Calculated properties

tetragonal YRe2Si2 (space group I4/mmm, tetragonal); r²SCAN; ΔEf: -0.51 eV per atom